## Al1 Mo1 O6 Sc2 (#146)
r2SCAN+U shifted to the HSE06 gap results
real part of the refractive index at 589 nm with the electric field perpendicular to c: 2.22
c-axis refractive index at 589 nm: 2.16

## Pd1 Ti1 Zn1 (#189)
r²SCAN results
cell volume per atom: 14.9 Å³ per atom

## Cl6 Fe1 Ir1 (#163)
r2SCAN+U+rVV10 results
magnitude of the spin contribution to the iron magnetic moment in the presence of SOC: 4.03 μ_B

## LuOsB4 (Pbam), 189Os Mössbauer spectrum
r²SCAN results
Os Mössbauer isomer shift with respect to the ¹⁸⁹Ir source: 0.13 mm/s